Simulation summary

α-silicon nitride in P31c, #159
functional: PBEsol
cell length a: 7.775 Å
c-axis lattice parameter: 5.636 Å
ρ_calc: 3.158 g/cm^3
nearest-neighbor distance averaged over all atoms: 1.732 Å
min. Si–1NN distance: 1.726 Å
longest Si bond length in the first coordination shell: 1.753 Å
measured: a = 7.766 Å (α), density 3.184 g/cm³ (α, calculated from lattice constants)

Ag2Cu2Al intermetallic in R3m, #160, -1.6% biaxial strain in the (0001) plane
functional: PBEsol
cell length a: 2.735 Å
c-axis lattice parameter: 32.68 Å
ρ_calc: 8.699 g/cm^3
nearest-neighbor distance averaged over all atoms: 2.602 Å
min. Cu–1NN distance: 2.509 Å
longest Cu bond length in the first coordination shell: 2.735 Å

Mg5Zn2O7 in I4/mmm, -1.2% uniaxial strain along [001]
functional: PBE
cell length a: 3.036 Å
c-axis lattice parameter: 29.53 Å
ρ_calc: 4.443 g/cm^3
nearest-neighbor distance averaged over all atoms: 2.102 Å
min. Mg–1NN distance: 2.082 Å
longest Mg bond length in the first coordination shell: 2.147 Å

vacancy-ordered double perovskite cesium hexachloroplatinate, -0.5% uniaxial strain along [111]
functional: PBEsol
cell length a: 10.19 Å
ρ_calc: 4.232 g/cm^3
nearest-neighbor distance averaged over all atoms: 2.606 Å
min. Pt–1NN distance: 2.323 Å
longest Pt bond length in the first coordination shell: 2.323 Å
average lateral strain: 0.128 %
measured: unstrained Cs2PtCl6 (Fm-3m): density 4.197 g/cm³; unstrained Cs2PtCl6 (cubic, Fm-3m): a = 10.19 Å (powder X-ray diffraction)

Zr2Ti4NbN7 in R-3m, at 3 GPa
functional: PBE
cell length a: 3.084 Å
c-axis lattice parameter: 52.92 Å
ρ_calc: 6.454 g/cm^3
nearest-neighbor distance averaged over all atoms: 2.170 Å
min. Zr–1NN distance: 2.240 Å
longest Zr bond length in the first coordination shell: 2.250 Å

CdGePAs in R3m, #160
functional: PBEsol
cell length a: 4.074 Å
c-axis lattice parameter: 20.16 Å
ρ_calc: 5.003 g/cm^3
nearest-neighbor distance averaged over all atoms: 2.450 Å
min. As–1NN distance: 2.381 Å
longest As bond length in the first coordination shell: 2.538 Å

HfWCN in R3m, at 5 GPa
functional: PBE
cell length a: 3.149 Å
c-axis lattice parameter: 15.40 Å
ρ_calc: 14.63 g/cm^3
nearest-neighbor distance averaged over all atoms: 2.194 Å

CrNbS4, sheet
functional: PBE
cell length a: 3.225 Å
b lattice parameter: 5.563 Å
nearest-neighbor distance averaged over all atoms: 2.357 Å
vertical distance between the top and bottom atoms: 3.140 Å

AgIn intermetallic in P-6m2, #187
functional: PBEsol
cell length a: 3.190 Å
c-axis lattice parameter: 4.522 Å
ρ_calc: 9.279 g/cm^3
nearest-neighbor distance averaged over all atoms: 2.916 Å
min. Ag–1NN distance: 2.916 Å
longest Ag bond length in the first coordination shell: 3.190 Å

cubic perovskite strontium titanate, -1.5% uniaxial strain along [111]
functional: PBE
cell length a: 3.931 Å
ρ_calc: 5.017 g/cm^3
nearest-neighbor distance averaged over all atoms: 2.125 Å
min. O–1NN distance: 1.966 Å
longest O bond length in the first coordination shell: 1.966 Å
average lateral strain: 0.358 %
measured: unstrained SrTiO3 (Pm-3m): density 5.13 g/cm³ (synthetic); unstrained SrTiO3 (perovskite, Pm-3m): a = 3.905 Å (298 K)

magnesium zinc sulfide MgZn4S5 in R3m, #160
functional: PBEsol
cell length a: 3.823 Å
c-axis lattice parameter: 47.08 Å
ρ_calc: 3.730 g/cm^3
nearest-neighbor distance averaged over all atoms: 2.329 Å
min. S–1NN distance: 2.319 Å
longest S bond length in the first coordination shell: 2.452 Å

iridium platinum palladium silicide Ir2PtPdSi4 in Pm, #6, -1.6% biaxial strain in the (001) plane
functional: r2SCAN
cell length a: 5.379 Å
b lattice parameter: 3.470 Å
c-axis lattice parameter: 6.150 Å
ρ_calc: 11.55 g/cm^3
nearest-neighbor distance averaged over all atoms: 2.403 Å
min. Pt–1NN distance: 2.434 Å